First-principles data

Crystal, Space group, Case, Theory, Binding energy relative to the Fermi level [eV]
Mo3Al8, C2/m, Al 2p3/2 core level, HSE06 hybrid DFT, 72.33
ordered InSb0.5As0.5, "P-4m2, #115", In(3d5/2) photoemission peak, HSE06 hybrid DFT, 441.52